With DFT-LDA, we obtain for a sheet of Hf2STe3 (C2/m) (3 layers) a density of states within about 0.2 eV of the Fermi level of 0.205 states/eV per atom.

Calculations on Au replacing Ni (Au_{Ni}) in tetragonal VNi (P4/nmm) (1-in-16 replacement) with HSE06 hybrid DFT yield a substitution energy of 0.7 eV.

With MACE-MPA-0 (machine-learned potential), we obtain for monoclinic BaCuAgO2 (C2/c) a bulk modulus of 51 GPa.

Calculations on tetragonal AuGeP2 (I-42d) with PET-OMat-S (machine-learned potential) yield an elastic constant C44 of 35.69 GPa and a Poisson's ratio (Hill average) of 0.357.

With BEEF-vdW, we obtain for a free-standing 2D crystal of monoclinic Ge2PtS2Te2 (C2/m) (3L) an ionization potential of 5.8 eV.

With r2SCAN meta-GGA, we obtain for a (100)-oriented surface of tetragonal Cd2HgSSe2 (I-4m2) (6.4-Å-thick slab) a surface energy of 0.4 J/m².

Calculations on a neutral Ti interstitial in TiSi7C8 (Cm) (64-atom cell) with TASK yield a calculated widest gap near the Fermi level of 1.785 eV and a calculated gap between filled and empty levels of 0.282 eV.

Calculations on a free-standing 2D crystal of trigonal SnZnSSe (P3m1) (2L) with DFT-LDA (remark: doubtful) yield an electron affinity of 4.2 eV.

Calculations on WTiO4 (P21212) with r2SCAN meta-GGA yield a volume of 11 Å³ per atom.

With DFT-LDA, we obtain for a (001)-oriented surface of tetragonal LaVO4 (I41/a) (14.8-Å-thick slab) an ionization potential of 7.1 eV.

With GGA-PBEsol, we obtain for the (010) surface of Mg2MnGaN4 (Pmn21) (11.4 Å film) a net moment of 0.2 μB per atom.

Calculations on a neutral Na vacancy (VNa) in tetragonal RbNaO (P4/nmm) (24-atom simulation cell) with mBJ yield a calculated widest gap near the Fermi level of 3.976 eV and a calculated gap between filled and empty levels of 0.000 eV.

Calculations on Se replacing O (SeO) in lithium niobite (LiNbO2) (Se doping level: 6.25%) with HSE06 hybrid DFT yield a lattice constant a of 2.926 Å, a lattice constant c of 11.02 Å, a mean distance from the doped site to its 6 nearest neighbours of 2.440 Å and a change in volume per atom of 8.406 %.

Calculations on In substituting for Si in Hf3Ni4Ge2Si2 (C2/m) (1 in 6) with GGA-PBEsol yield a density of states within about 0.4 eV of the Fermi level of 0.409 states/eV per atom.

With r2SCAN meta-GGA, we obtain for cubic Ti4Ir7Si6 (Im-3m) a density of states within about 0.4 eV of the Fermi level of 0.670 states/eV per atom.

With r2SCAN meta-GGA, we obtain for orthorhombic AgTaS3 (Cmcm) a density of states within about 0.4 eV of the Fermi level of 0.041 states/eV per atom.

Calculations on a (010) film of Mg5Rh6Bi (about 13 Å thick ({110} on the underlying cubic axes), with Zn for the outermost Mg) with r2SCAN meta-GGA yield a calculated band gap of 0.0 eV.

With r2SCAN meta-GGA, we obtain for monoclinic ordered ScNbFeSi1.5Ge0.5 (Cm) a density of 5.872 g/cm³, a mean distance to the nearest neighbour of 2.416 Å, a lattice constant a of 9.914 Å, a lattice constant b of 3.798 Å, a lattice constant c of 9.243 Å and a β of the conventional cell of 117.8 °.

Calculations on tetragonal ZnCuO2 (P4/mmm) with vdW-DF-C09 (remark: doubtful: the differences between the cells may be largely numerical noise or rounding) yield a shear modulus (Hill average) of 74.63 GPa and a Young's modulus (Hill average) of 200.2 GPa.

Calculations on a (101)-oriented surface of tetragonal MoPt (P4/mmm) (4.5-Å-thick slab) with HSE06 hybrid DFT yield a work function of 5.1 eV.

With GGA-PBEsol, we obtain for In substituting for Ga in La2Ni2Ga (C2/c) (1 in 6) a substitution energy of 0.4 eV.

Calculations on a (010)-oriented surface of orthorhombic Ti3C2N (Immm) (4.3-Å-thick slab) with GGA-PBEsol yield a work function of 3.5 eV.

With HSE06 hybrid DFT, we obtain for the (100) surface of ZrPt2Si2 (P4/nmm) (7.8 Å film) (remark: doubtful: it includes the strain energy of another functional's geometry) a surface energy of 1.8 J/m².

Calculations on a (100)-oriented surface of orthorhombic InAl2As3 (Pmn21) (12.3-Å-thick slab) with r²SCAN+rVV10 yield an ionization potential of 5.5 eV.

Calculations on a (100)-oriented surface of tetragonal LaAgO (P4/nmm) (8.0-Å-thick slab) with MS0 (remark: doubtful: it includes the strain energy of another functional's geometry) yield a surface energy of 0.6 J/m².

With GGA-PBEsol, we obtain for a (100)-oriented surface of tetragonal IrNi (I41/amd) (5.4-Å-thick slab) a calculated band gap of 0.0 eV.

Calculations on In replacing Pd (InPd) (site 2 of 3) in rhombohedral Zr3Pd4 (R-3) (1-in-16 replacement) with MACE-MPA-0 (machine-learned potential) yield a substitution energy of 0.7 eV.

Calculations on a (100)-oriented surface of monoclinic Fe5Co4Ge (C2/m) (17.2-Å-thick slab) with PET-OMat-S (machine-learned potential) yield a surface energy of 2.7 J/m².

Calculations on the (10-11) surface of Ni2H (P-3m1) (9.6 Å film) with PBEsol+DMFT yield a largest lasting moment of a d shell in the paramagnet of 0.549 μB, a largest instantaneous moment of a d shell of 1.038 μB and a mass enhancement of the quasiparticles of 2.449.

Calculations on Ga2Al2PSb3 (Pmm2) with GGA-PBEsol yield a transverse speed of sound in a polycrystal of 2.676 km/s and an elastic Debye temperature of 296.9 K.

Calculations on a neutral P-on-Sb antisite (site 1 of 4) in In2Al3PSb4 (Imm2) (50-atom cell) with r2SCAN meta-GGA yield a mean outward shift of the defect site's first shell of neighbours of -0.207 Å and a largest shift of a host atom of 0.209 Å.

With PBEsol+DMFT, we obtain for a (001)-oriented surface of monoclinic NiV2S4 (C2/m) (10.4-Å-thick slab) a calculated band gap of 0.0 eV.